Compound & Case & Theory & d_min(Cu-Mo) [angstrom] & net Bader charge of the Cu solute atom [e] & Expansion normal to the boundary relative to the clean boundary [angstrom] \\
\hline
Cu at the Σ3 (112)[1-10] twin (coherent, symmetric tilt) in bcc Mo & Mo-site substitution, solute areal density 2.74 nm⁻² & r2SCAN & 2.66 & -0.39 & -0.08 \\